Compound & System & Theory & Remark & Result \\
\hline
bare a-HfO$_{2}$ & reaction [C6H6N]* + Ru(tmm)(CO)3 → [C6H6N]Ru(tmm)(CO)2* + CO (Ru(tmm)(CO)3 = tricarbonyl(trimethylenemethane)ruthenium) at a full inhibitor layer of aniline (bound by aniline → C6H6N* + H*; 1.7 per nm²), 1.19 nm² cell & optB88-vdW//r2SCAN+rVV10 & not checked against measurements; an unconfirmed saddle; one patch of a glass that a learned potential made & transition-state level, with the zero of energy at the separated reactants 1.23 eV; activation barrier from the adsorbed state 2.16 eV \\
TiN(111) ending in a complete oxygen layer at the would-be nitrogen sites, with every third O atom bonded to H & bis(ethylcyclopentadienyl)ruthenium adsorbed on a full inhibitor layer of 3-hexyne (bound by hexyne + H* → C6H11*; 3.1 per nm²), 1.62 nm² cell & transition-state theory on optB88-vdW//r2SCAN+rVV10 & not checked against measurements; with estimated vibrations & base-10 logarithm of the rate constant for desorption of the intact molecule in s⁻¹ at 150 °C 9.8; base-10 logarithm of the rate constant for desorption of the intact molecule in s⁻¹ at 250 °C 11.4; base-10 logarithm of the rate constant for desorption of the intact molecule in s⁻¹ at 350 °C 12.5 \\